Compound	Symmetry	Case	Theory	Remark	Average electron effective mass [m₀]	lab value
KZn2I5	C2	-	LDA	-	0.34	-
ordered P2Te0.25Se2.75	P1	-	LDA	-	0.92	-
Cs3AlF6	I4/m	-	r²SCAN	-	0.44	-
Cs2Rb2NiPdSe4	Pmm2	-	GGA-PBEsol	-	0.92	-
C2N2S	Pbca	+3% biaxial strain in the (100) plane, other dimensions held	r²SCAN+D3(BJ)	-	1.77	-
orthorhombic Sb2Se3	-	shear strain of +3% between the [001] and [010] directions	HSE06+D3	-	0.30	unstrained Sb2Se3 (Pnma): electron mass 2.2 m_e
PbCdSe2	P3m1	pressurized to 6 GPa	r²SCAN	doubtful	0.77	-
SrCa2Te3	C2/m	ordered C2/m structure	r²SCAN	doubtful	0.36	-
BaSrYFeO6	F-43m	-	r²SCAN	-	1.02	-
BeCd5Te6	P3m1	biaxial ε∥ = -2.4%, (11-20) plane	r²SCAN	-	0.12	-
Ga5Al3Te3Se5	P3m1	shear strain of +2.4% between the [11-20] and [1-100] directions	r²SCAN+D3(BJ)	-	0.51	-
Mg5SSeTe3	R3m	-	r²SCAN	-	0.24	-
α-As2Te3	C2/m	+3% shear strain between [001] and [010]	rev-vdW-DF2	doubtful: the gap is so narrow that the bands may be inverted	0.17	unstrained As2Te3 (C2/m): electron mass 0.36 m_e (300 K)
ordered KBr0.8I0.2	C2/m	-	GGA-PBEsol	-	0.36	-
Pb4SSe2Te	Imma	Imma-type order, 62% pairs of dissimilar atoms	r²SCAN	-	0.17	-
Al4GeO4	Cmc21	-	GGA-PBEsol	-	0.29	-
In2Te3	I4_1md	-	HSE	-	0.38	In2Te3 (α, F-43m): electron mass 0.7 m_e (density-of-states)
Ba4SnBr10	I4/m	-	GGA-PBEsol	-	1.22	-
Cd2HgZnS4	Pm	-	LDA	-	0.10	-
CSe2	Cmce	pressurized to 3 GPa	LDA	-	0.72	-
SrGe2I6	C2/m	-1% biaxial strain in the (001) plane	mBEEF	-	0.52	-
LaInHgS3	Cmcm	-	GGA-PBEsol	-	0.46	-
CuInW2S8	C2/c	-	GGA-PBEsol	-	0.43	-
Ca2Ti2SnO8	C2/m	-1.5% uniaxial strain along [001]	GGA-PBEsol	doubtful	2.17	-
PN2Br5	P1	-	LDA	doubtful	1.38	-
Na3SbO4	I-43m	-	r²SCAN	-	0.41	-
Mg4BiSe2Cl	I4/mmm	-	r²SCAN	-	0.31	-
SrB2S4	I4/m	-	HSE	-	0.46	-
In2SnTe	I-42d	-	HSE	doubtful: the gap is so narrow that the bands may be inverted	0.02	-
SrPb2SnTe3S	Pm	on the lattice of CaPb2SnTe3S	GGA-PBEsol	doubtful	0.16	-
CsBaP	F-43m	-	SCAN+rVV10	doubtful	0.27	-
LaAlTiO5	C2/c	biaxial ε∥ = +3%, (001) plane	GGA-PBEsol	doubtful: two programs disagree under PBEsol	2.06	-